Calculated properties

compound & symmetry & case & theory & result \\
\hline
intermetallic Mo$_{2}$CuRh & #123 & - & DFT-LDA & volume 14 Å³ per atom \\
Mg$_{2}$Zn$_{2}$S$_{3}$Se & #156 & uniaxially strained by +2% along [11-20] & DFT-LDA & energy relative to the unstrained cell 1.694 meV/atom; uniaxial stress, positive in tension 1.299 GPa \\